First-principles data

Calculations on Te_{I} in paraelectric SbSI (1-in-8 replacement) with DFT (LDA) (remark: doubtful: it includes the strain energy of another functional's geometry) yield a substitutional energy of 2.03 eV.
With DFT (LDA), we obtain for I_{Se} (site 2 of 3) in Mg2Hg2TeSe3 (space group R3m, rhombohedral) (1-in-12 replacement) (remark: doubtful: it includes the strain energy of another functional's geometry) a substitutional energy of 0.15 eV.
Calculations on Li_{Zn} in Zn4SnSiO8 (space group I-4, tetragonal) (1-in-8 replacement) with DFT (PBE) (remark: doubtful: it includes the strain energy of another functional's geometry) yield a substitutional energy of 0.64 eV.
Calculations on In_{Pb} (site 1 of 2) in Pb3CdSe4 (space group R-3m, rhombohedral) (1-in-12 replacement) with DFT (PBEsol) (remark: doubtful) yield a substitutional energy of 0.46 eV.
Calculations on Ba substituting for Lu in LuYO3 (space group P3m1) (under +1% of biaxial strain in the (0001) plane, 1 in 6) with DFT (PBE) (remark: doubtful: it includes the strain energy of another functional's geometry) yield a substitutional energy of 5.68 eV.
Calculations on Hf_{Ti} (site 2 of 2) in Ti3TaSi8 (space group C222, orthorhombic) (1-in-6 replacement) with DFT (r2SCAN) (remark: doubtful: it includes the strain energy of another functional's geometry) yield a substitutional energy of 0.32 eV.
Calculations on P_{S} (next to 3 Mo) in SnMoS4 (space group P-6m2, hexagonal) (1-in-16 replacement) with SevenNet-0+D3(BJ) (machine-learned potential) yield a substitutional energy of 1.11 eV.
Calculations on Sn_{Sb} in InAlSb2 (space group I-42d, tetragonal) (1-in-16 replacement) with DFT (PBEsol) yield a substitutional energy of 0.79 eV.
With DFT (PBE), we obtain for Bi_{Te} in rocksalt PbTe (space group Fm-3m, cubic) (1-in-16 replacement) (remark: doubtful: it includes the strain energy of another functional's geometry) a substitutional energy of 1.47 eV.
With PET-OMat-S (machine-learned potential), we obtain for Ta substituting for Sc in ScCd3 (space group P63/mmc) (1 in 6) a substitutional energy of 2.50 eV.
With DFT (LDA), we obtain for Sb_{Sn} (next to 5 S and 1 Se) in Sn2S3Se (space group Ima2, orthorhombic) (1-in-8 replacement) (remark: doubtful: it includes the strain energy of another functional's geometry) a substitutional energy of 0.86 eV.
With DFT (PBEsol), we obtain for Al_{Zn} (site 2 of 2) in MgZnO2 (space group P3m1, trigonal) (1-in-8 replacement) a substitutional energy of -2.48 eV.
Calculations on C substituting for N in CaN2 (space group I4/mmm) (1 in 16) with MS2 (remark: doubtful: it includes the strain energy of another functional's geometry) yield a substitutional energy of -0.01 eV.
With DFT (r2SCAN), we obtain for Fe_{Re} in hcp Re (1-in-36 replacement) (remark: doubtful: it includes the strain energy of another functional's geometry) a substitutional energy of 0.79 eV.
Calculations on As_{Se} in W2S3Se (space group P-3m1, trigonal) (1-in-6 replacement) with optB86b-vdW (remark: doubtful: it includes the strain energy of another functional's geometry) yield a substitutional energy of 1.52 eV.
With LAK, we obtain for Nb_{Mo} (15-fold site) in Mn5Si3-type Mo5Si3 (1-in-20 replacement) (remark: doubtful: it includes the strain energy of another functional's geometry) a substitutional energy of -0.81 eV.
With DFT (PBE), we obtain for Sb_{N} (next to 5 Sc) in Sc3GaN4 (space group Pm, monoclinic) (1-in-16 replacement) a substitutional energy of 5.21 eV.
Calculations on Si_{Al} in GaAlNP (space group R3m, rhombohedral) (1-in-7 replacement) with PET-OMat-S (machine-learned potential) yield a substitutional energy of 1.87 eV.
Calculations on Sn_{Ga} (site 4 of 4) in Ga4Te2SeS (space group P3m1, trigonal) (1-in-16 replacement) with PBE+D3(BJ) yield a substitutional energy of 1.06 eV.
With revPBE+D3(BJ), we obtain for Se_{Sb} in Al3SbAs2 (space group Imm2, orthorhombic) (1-in-5 replacement) (remark: doubtful: it includes the strain energy of another functional's geometry) a substitutional energy of -0.29 eV.
With DFT (r2SCAN), we obtain for Br substituting for S (site 4 of 4) in WMo3S8 (space group P-6m2) (1 in 24) (remark: doubtful: it includes the strain energy of another functional's geometry) a substitutional energy of 2.02 eV.
With DFT (r2SCAN), we obtain for Sc_{Ti} (site 2 of 2) in La2Ti2O7 (space group Cmc2_1, orthorhombic) (1-in-8 replacement) a substitutional energy of 2.16 eV.
Calculations on P_{Te} (site 5 of 5) in In3GaGeTe5 (space group C2, monoclinic) (1-in-15 replacement) with DFT (r2SCAN) yield a substitutional energy of 0.60 eV.
Calculations on Ge substituting for Si (next to 5 Si and 5 W) in W3MoSi8 (space group Pmmm) (1 in 16) with SevenNet-l3i5 (machine-learned potential) yield a substitutional energy of 0.72 eV.